Simulation summary

B2GP-PLYP-D3(BJ)//ωB97X-D3(BJ) run on gas-phase dissociative ionization e⁻ + Hf(EtCp)(NMe2) → Hf(EtCp) + NMe2⁺ + 2 e⁻ (remark: not checked against measurements; spin-contaminated; a ground state's spin is unsure; the ion is taken intact, though it has a lower isomer) finished: thermodynamic threshold energy at 0 K = 12.79 eV
DFT-r2SCAN run on wurtzite ZnO, oxygen divacancy, charge +2 (remark: the vacancy's electrons may be shared out unevenly) finished: Q_Zn (Bader, single atom at r = 1.3 Å from the defect centre) = 0.65 e, average net Bader charge of 2 zinc atoms at a distance of 2.4 Å from the defect centre = 1.02 e, Q_O (Bader, single atom at r = 2.6 Å from the defect centre) = -1.26 e, average net Bader charge of 2 oxygen atoms at a distance of 2.7 Å from the defect centre = -1.26 e, Q_O (Bader, single atom at r = 2.8 Å from the defect centre) = -1.25 e, Q_Zn (Bader, single atom at r = 2.9 Å from the defect centre) = 1.20 e
DFT-HSE06 run on o-HfO2 (space group Pca21), H interstitial, in the lowest form on its migration path (remark: not checked against measurements) finished: lowest eigenvalue of the elastic dipole tensor in charge state -1, with the Fermi level at the VBM (positive for lattice expansion) = -1.0 eV, intermediate principal value of the force dipole tensor (elastic dipole, positive for dilation of the crystal) in the -1 charge state, EF at the valence band top = 6.5 eV, maximum eigenvalue of the elastic dipole tensor Pij for q = -1 and EF = E_VBM (positive = expansive) = 8.8 eV
r2SCAN+rVV10 run on 4H-SiC(0001) with H on all other sites, reaction SiHCl(g) → SiHCl* (addition to dangling bonds; the Si atom bridges the two sites) at two neighbouring top atoms (bare Si and bare Si), 0.98 nm² cell finished: length of the shorter of the two new Si–Si bonds in the product = 2.45 angstrom, larger of the two new Si–Si bond distances in the product structure = 2.46 angstrom
DFT-PBEsol run on α-PbO2-type TiO2 with 2 In for Ti and 2 Cl for O in 8 formula units, lowest arrangement found, stress-free (remark: the same calculation in r2SCAN+rVV10 missed its lab check; the α-PbO2-type cell is partly reconstructed; these methods wrongly put other TiO2 phases below rutile; the α-PbO2-type cell's phonons weren't tested) finished: ΔE_tot w.r.t. the rutile-type phase = 12.3 meV per formula unit
r2SCAN+rVV10 run on clean Si(001)-2×1, with one Sn atom just under the site, reaction AsH3(g) → AsH2* + H* (dissociative adsorption) at the two atoms of one dimer (bare Si and bare Si), 2.36 nm² cell (remark: the adsorbed state is at another site) finished: ZPE(TS) − ZPE(adsorbed state) = -0.08 eV, change in zero-point energy on adsorption, before reaction = 0.07 eV
ωB97M-V//ωB97X-D3(BJ) run on gas-phase dissociative electron attachment e⁻ + WO2(OEt)2 → WO(OEt)2 + O⁻ (remark: not checked against measurements) finished: thermodynamic threshold energy at 0 K = 5.28 eV
ωB97M-V//r2SCAN+rVV10 run on InCl3 adsorbed on α-cristobalite SiO2(101) with 4.9 single silanols per nm², coverage 0.61 per nm², intact (remark: the same calculation in r2SCAN+rVV10 missed its lab check; counts from the monomer, though the vapour can be largely dimers) finished: E_ads (negative for stable adsorption) = -1.30 eV
DFT (LDA) run on Ge-substituted ZrO2 (monoclinic, P21/c) with a Ge cation fraction of 6.25%, clamped to the polar phase's (111) plane at -1% biaxial strain, in its own lowest orientation, one quasi-random Zr30Ge2O64 cell (remark: not checked against measurements; the monoclinic phase is strongly distorted) finished: calculated VBM–CBM gap (counting any defect levels) = 3.86 eV
ωB97X-D3(BJ) run on gas-phase ligand exchange between ZrCl4 and BH3 to form ZrHCl3 and BH2Cl finished: Zr–Cl bond distance (reacting bond, first reactant) = 2.31 angstrom, Mayer bond order (MBO) of the reactive Zr–Cl bond in the first reactant = 1.12, q_Hirshfeld(Zr) in the first reactant = 0.63 e, B–H bond length (reacting bond, second reactant) = 1.20 angstrom, Mayer bond order of the second reactant's reacting boron–hydrogen bond = 0.98, Hirshfeld charge of the boron atom in the second reactant = 0.18 e
r2SCAN on PBEsol geometries run on orthorhombic zirconium silicide ZrSi (space group Cmcm), randomly located zirconium vacancy defects (V_Zr), 6.2 per 100 lattice sites, or 12% of the Zr sites finished: approximate relative contribution of zirconium to the PDOS at EF = 88 %, approximate relative contribution of silicon to the PDOS at EF = 12 %
ωB97M-V without VV10//ωB97X-D3(BJ) run on gaseous Ta(NtBu)(OH), name: (tert-butylimido)(hydroxo)tantalum (remark: spin-contaminated) finished: μ = 1.32 D
HSE06 on r2SCAN geometries run on In-Ga-Zn oxide (amorphous, 2:1:1 metal atomic ratio), 99 O atoms, defect-free, quenched sample 6 (remark: such values missed their lab check; a learned potential made the glass) finished: average absolute nuclear quadrupole coupling constant C_Q of ¹⁷O across all sites = 3.59 MHz, average absolute nuclear quadrupole coupling constant (C_Q) of ¹⁷O for the 44 sites with 3-fold metal coordination = 4.71 MHz, average absolute nuclear quadrupole coupling constant (C_Q) of ¹⁷O for the 55 sites with 4-fold metal coordination = 2.70 MHz
r2SCAN + SOC + Boltzmann transport run on breithauptite (NiSb) (space group P63/mmc) (remark: the same calculation in r2SCAN missed its lab check) finished: ρph along the a axis at 673 K = 19.4 uOhm cm, c-axis phonon-limited resistivity at 673 K = 24.9 uOhm cm, direction-averaged phonon-limited resistivity at 673 K = 20.9 uOhm cm
r2SCAN-D4//ωB97X-D3(BJ) run on electron-induced dipolar dissociation of gaseous CuI2 into I⁻ and CuI⁺ (remark: not checked against measurements; the double hybrid and the other functionals disagree) finished: thermodynamic threshold energy at 0 K = 8.10 eV
LAK + defect scattering theory run on cubic cobalt silicide CoSi2 (space group Fm-3m), off-center O on the Co site (remark: not checked against measurements) finished: specific residual resistivity (dilute limit) = 23.0 μΩ cm per at.%
ωB97M-V//ωB97X-D3(BJ) run on gaseous Mo(NtBu)Br, name: bromo(tert-butylimido)molybdenum finished: positive-ion energy change on relaxing from the neutral's geometry = -0.49 eV, E(anion, optimized) − E(anion, neutral geometry) = -0.09 eV
rev-vdW-DF2 on r2SCAN+rVV10 geometries run on borosilicate glass with four B to 15 Si (modelled as Si30B8O72), reaction B-O + H2O → B-OH + H-O of one molecule with one B-O bond, at one 1.36 Å bond picked as typical, with the attacked B bonded to 3 O, and the leaving O to 1 B and 1 Si at an angle of 125° to the bond (remark: not checked against measurements; the glass is a bond-switching model) finished: reactant complex energy with respect to the isolated molecule and the empty glass = -0.37 eV
r2SCAN+rVV10//rev-vdW-DF2 run on SiHCH3* dissociation into CH3* and SiH* on Ni(111) (remark: the same calculation in rev-vdW-DF2 missed its lab check) finished: activation barrier relative to the adsorbed reactant = 1.08 eV
HSE06-D3(BJ)//r2SCAN+rVV10 run on Ge(100)-(2×1), with one H on each dimer atom, reaction Ge-H* + ZnEt2 → Ge-ZnEt* + C2H6 (ligand exchange on a hydrogen-ended surface), 1.28 nm² cell (remark: not checked against measurements) finished: Ea from the adsorbed state = 1.19 eV, ΔETS with reactants at infinite separation as reference = 0.50 eV, reverse activation energy from the adsorbed products = 2.18 eV, energetic span of the reaction path, desorption included (largest rise from any state to a later one) = 1.19 eV
rev-vdW-DF2//r2SCAN+rVV10 run on pristine W(110), reaction [C2H3O2]* + Ru(tmm)(CO)3 → [C2H3O2]Ru(tmm)(CO)2* + CO (Ru(tmm)(CO)3 = tricarbonyl(trimethylenemethane)ruthenium) at a full inhibitor layer of acetic acid (bound by AcOH → C2H3O2* + ½ H2; 7.4 per nm²), 1.48 nm² cell (remark: not checked against measurements) finished: ΔEr for forming the adsorbed products from the non-interacting reactants = 0.86 eV, ΔE, separated reactants → separated products = 0.99 eV
DFT-HSE06 run on rutile GeO2, Ge monovacancy, charge 0, spin 1, about Cs symmetry, nucleus: O with 2 Ge at 1.78 Å, 2.21 Å from the atom with the most spin, mean of 2 alike (remark: a lower, rearranged state exists; the state is in doubt; the ground state is unsure) finished: ¹⁷O HFC principal value Aii (lowest in magnitude) = -20.0 MHz, ¹⁷O principal hyperfine coupling constant (middle by magnitude) = -21.1 MHz, ¹⁷O A-tensor eigenvalue of largest magnitude = -40.8 MHz, core contribution to the ¹⁷O Fermi contact term = 5.49 MHz
LDA on r2SCAN+rVV10 geometries run on a free-standing (001) film of 6 cation layers cut from polar orthorhombic (Pca21) HfO2, polar axis c, 1×2 cell, with 2 × (OH⁻ added on the positive face and H⁺ added on the negative face), doped with 1 Ta for Hf and 1 N for O per 52 Å² cell, dopants in the outermost cation layer at the polarization's positive face (remark: the same calculation in r2SCAN+rVV10 missed its lab check; includes a lasting rearrangement of the host) finished: segregation energy from the film's middle (negative if favorable) = -1.1 eV per Ta
HSE06+D3(BJ)//r2SCAN+rVV10 run on Mo_2 supported on hydroxylated α-Al2O3 (0001) with 15.3 bridging OH/nm², lowest form found, unreacted with the surface (remark: the same calculation in r2SCAN+rVV10 missed its lab check) finished: average binding energy per atom of the supported cluster, free-atom reference (positive = bound) = 2.00 eV